Simulation summary

* SiHI$_2$ on the Si-terminated (110) surface of Mo$_3$Si precovered with 14.8 N/nm², surface cell area 1.35 nm²: rev-vdW-DF2 (remark: the surface itself rearranges; the layer rearranges into a lower form than its reference; the layer has a lower arrangement that the search missed; may include a further rebuilding of the surface) shortest bond from adsorbate Si to surface Si 2.37 Å, longest I-Si bond length within the adsorbate 2.48 Å, Si-H bond length within the adsorbate 1.50 Å
* hydroxylated wurtzite ZnO(0001) with a bridging OH density of 5.6 × 10¹⁴ cm⁻², surface Zn atom (bonded to 3 O, and to N of the adsorbate; 1.1 Å below the adsorbate-free surface's top heavy atom; one of 2 alike) beside intact adsorbed Hf(NMe2)4, adsorbate coverage of 0.92 per nm²: r2SCAN ΔSCF on r2SCAN+rVV10 geometries (remark: its lab check passed, but had no case like this; the slab has an unscreened polarization field; the slab's own field lowers the top's lines by roughly 0.2 eV against the substrate's; its calibration, in a metal, may not carry over; a bond of the surface opens) core-level Zn 2p3/2 binding energy (from the vacuum level of the adsorbate-free surface, calibrated to one measured line) 1024.15 eV
* a-In–Ga–Zn–O with cation ratio In:Ga:Zn = 2:1:3, In atom (bonded to 5 O; 3.50 Å from the defect) at interstitial H (charge -1; as H on metal; nearest metals In at 1.8 Å, Zn at 2.4 Å, Zn at 2.5 Å, In at 2.8 Å and Zn at 3.0 Å): r²SCAN (remark: not checked against measurements; a learned potential made the glass; usually not the lowest form at this charge; without the cell's charged background, about 0.2 eV higher per unit of positive charge; with the core hole its sign may differ) initial-state In 1s binding-energy shift (relative to its element's mean in the defect-free film) 0.22 eV, initial-state In 1s binding-energy shift (relative to the same atom without the defect) -0.03 eV
* H$_2$O adsorbate on D0₂₃-type ZrAl$_3$(110), Al termination: rev-vdW-DF2 (remark: this method missed its lab check) adsorption energy (negative if bound) -0.59 eV
* Ru(0001)-p(2×2)-O (θ = 1/4, hcp sites), C atom (bonded to 3 C and N; one of 2 alike) of intact adsorbed Mo(NtBu)2(NMe2)2, adsorbate coverage of 0.57 per nm²: PBEsol ΔSCF on r2SCAN+rVV10 geometries (remark: not checked against measurements) core-level C 1s binding-energy shift (relative to C bonded to N and 3 C in gaseous Mo(NtBu)2(NMe2)2, after adding the adsorbate-free surface's work function) 0.00 eV
* tetragonal ordered In$_{0.5}$Al$_{0.5}$P (P$\bar{4}$m2, #115), Si on the P site (SiP), dopant-favourable growth limit, (Δμ_Si, Δμ_P) = (0, -0.76) eV with respect to the elements: r2SCAN with HSE06 band edges (remark: not converged with the cell's size; not checked against measurements) formation energy with Fermi level at valence band top (charge +1) 1.56 eV
* O-substituted ZrN(100) (4.8 N per nm² replaced, starting from the bare surface), reaction N(surface) + 1/2 O2(g) → O(surface) + 1/2 N2(g), 0.84 nm² surface cell: r2SCAN+rVV10 (remark: not checked against measurements) mean reaction energy (from zero up to this coverage) -1.78 eV
* 3C-silicon carbide (F$\bar{4}$3m, #216), Fe on the Si site (FeSi), net magnetization 4 μB (q = 0), 5 μB (q = -1): HISS (remark: such values missed their lab check) vertical emission energy if radiative (electron capture at charge 0) 1.33 eV, vertical photoionization energy (electron release from charge -1) 1.97 eV, vertical emission energy if radiative (hole capture at charge -1) 0.79 eV, vertical photoionization energy (hole release from charge 0) 1.42 eV
* antipolar orthorhombic (Pbca) Hf0.5Zr0.5O2 with Ba on 6.25% of the cation sites and compensating vacancies on 3.12% of the O sites, clamped to the polar phase's (001) plane at +2% biaxial strain, in its own lowest orientation, one quasi-random Hf15Zr15Ba2O62 cell: r²SCAN (remark: not checked against measurements) energy relative to the polar Pca21 film -34.5 meV per formula unit
* hexagonal lanthana (P$\bar{3}$m1, #164), Mg on the La site (MgLa): DD-RSH-CAM distance from the Mg atom to its nearest neighbour, O (charge +2) 1.96 Å, displacement of the Mg atom from the lattice site (charge +2) 0.51 Å, distance from the Mg atom to its nearest neighbour, O (charge +1) 1.96 Å, displacement of the Mg atom from the lattice site (charge +1) 0.51 Å, distance from the Mg atom to its nearest neighbour, O (charge -1) 2.01 Å, displacement of the Mg atom from the lattice site (charge -1) 0.67 Å
* decomposition of CNH$_2$* into CNH* and H* over the Mo/Si-terminated (110) facet of MoSi$_2$ in its tetragonal phase: harmonic transition-state theory on optB88-vdW//rev-vdW-DF2 (remark: the same calculation in rev-vdW-DF2 missed its lab check on barriers) log10 of the forward rate constant in s⁻¹ (200 °C) 1.1, log10 of the forward rate constant in s⁻¹ (300 °C) 3.3, log10 of the forward rate constant in s⁻¹ (400 °C) 4.8, log10 of the backward rate constant in s⁻¹ (300 °C, per site at unit coverages) 5.7
* Cl diffusion along the Σ3 (111)[1-10] symmetric tilt grain boundary in fcc Rh: r²SCAN (remark: this method missed its lab check) segregation energy from its most stable site in bulk Rh (negative if bound) -0.10 eV
* gaseous nHexNH2, name: hexylamine: binary-encounter-Bethe (BEB) theory on G0W0 levels//ωB97X-D3(BJ) (remark: this method missed its lab check) peak total electron-impact ionization cross section 20.4 Å²
* bare ($\bar{1}$11) surface of monoclinic HfO$_2$, reaction SiH3* → SiH2* + H* (further dissociation; following SiH3(NiPr2) → SiH3* + NiPr2*; the grafted Si is bonded to one O of the surface), 1.31 nm² supercell: transition-state theory on RPBE//r2SCAN+rVV10 (remark: not checked against measurements) log10 of the rate constant of crossing the barrier in s⁻¹ (100 °C) -1.9, log10 of the rate constant of crossing the barrier in s⁻¹ (200 °C) 1.0, log10 of the rate constant of crossing the barrier in s⁻¹ (300 °C) 2.9, log10 of the rate constant of crossing the barrier in s⁻¹ (400 °C) 4.2
* cubic niobium monocarbide (Fm$\bar{3}$m, #225), K on the Nb site (KNb): r²SCAN (remark: not checked against measurements; may not be converged with the cell's size) solution energy (against bulk K and bulk Nb) 7.02 eV
* alpha-quartz GeO2 (P3121), B migration by the interstitial mechanism, path: the lowest for long-range travel along one line, charge +3: HSE06 (remark: depends on the cell's size; not checked against measurements) migration barrier 0.59 eV
* perovskite RbNbO3, stress-free, space group Amm2, pseudocubic axes a ≤ b ≤ c: LDA (remark: this method missed its lab check; the perovskite cell is probably only metastable; the structure is a saddle, not a minimum) lattice constant a 3.973 Å, lattice constant b 4.039 Å, lattice constant c 4.039 Å, volume per formula unit 64.82 Å³
* Co(acac)2 adsorbed on Co/Si-terminated CoSi(100) precovered with 3.8 I per nm², 1.56 nm² cell, acac: acetylacetonate: rev-vdW-DF2 (remark: a pose with a barely broken bond is lower; an adsorbed state may be short-lived; the search may have missed a lower arrangement of the layer) shortest bond from adsorbate Co to surface Si 2.26 Å, shortest bond from adsorbate Co to surface Co 2.73 Å, shortest bond from adsorbate O to surface Co 1.97 Å, longest C-C bond length within the adsorbate 1.50 Å, longest Co-O bond length within the adsorbate 1.98 Å, longest C-O bond length within the adsorbate 1.33 Å
* single Sr atom on freestanding 1T-HfS$_2$ monolayer with two S vacancies at nearest sites on opposite faces: HSE06+rVV10 on r2SCAN+rVV10 geometries (remark: not checked against measurements; assumes that the spin changes freely) barrier to pass through the sheet from where it lands 2.18 eV
* Ga-Zn-O in the amorphous phase (Ga:Zn at. ratio 1:5), Zn atom (bonded to 4 O; 3.59 Å from the defect) at interstitial H (charge -1; as H on metal; nearest metals Zn at 1.7 Å, Zn at 1.7 Å, Zn at 2.2 Å, Zn at 2.8 Å and Zn at 3.4 Å): r²SCAN (remark: not checked against measurements; a learned potential made the glass; usually not the lowest form at this charge; without the cell's charged background, about 0.2 eV higher per unit of positive charge; with the core hole its sign may differ) initial-state Zn 1s binding-energy shift (relative to its element's mean in the defect-free film) -0.52 eV, initial-state Zn 1s binding-energy shift (relative to the same atom without the defect) -0.27 eV
* clean TiN(100) surface, Cl atom (bonded to Ga, and to Ti of the surface) of intact adsorbed GaCl3, adsorbate coverage of 0.86 per nm²: RPBE ΔSCF on r2SCAN+rVV10 geometries (remark: its lab check passed, but had no case like this; partly dissociated, with a bond stretched by over 18%; at best metastable, as a reacted form is lower) core-level Cl 2p3/2 binding energy (from the Fermi level, calibrated to one measured line) 198.43 eV
* β-gallium(III) oxide, Zn on the Ga site (ZnGa), 4-fold O-coordinated Ga site, mean distance 1.84 Å, total magnetic moment 1 μB for q = 0 and 0 μB for q = -1, metastable configuration for q = -1: HISS mass-weighted displacement ΔQ between the charge states (0/-1) 2.91 amu^½ Å, largest displacement of an atom between the charge states (0/-1) 0.22 Å
* hydroxylated m-ZrO$_2$($\bar{1}$11) at a bridging OH coverage of 4.5 nm⁻², surface Zr atom (bonded to 6 O, and to O of the adsorbate; 1.3 Å below the adsorbate-free surface's top heavy atom) beside intact adsorbed H2O, adsorbate coverage of 0.75 per nm²: PBEsol ΔSCF on r2SCAN+rVV10 geometries (remark: its lab check passed, but had no case like this; a bond of the surface opens; less sure for a transition metal in a compound) core-level Zr 3d5/2 binding-energy shift (relative to the substrate's own line) 0.31 eV
* a-In–Ga–Zn–O with cation ratio In:Ga:Zn = 1:3:2, Zn atom (bonded to 5 O; to 4 O without the defect; 2.55 Å from the defect) at interstitial H (charge -1; as a hydroxyl; nearest metals Ga at 2.5 Å, Zn at 2.5 Å, Zn at 2.6 Å, Ga at 2.7 Å and In at 2.9 Å): r²SCAN (remark: such values missed their lab check; a learned potential made the glass; metals trap two of the electrons, and in HSE06 such forms are almost never as stable as charge +1; includes a lasting rearrangement of the glass) quadrupole coupling C_Q of ⁶⁷Zn -16.8 MHz, field-gradient asymmetry η 0.41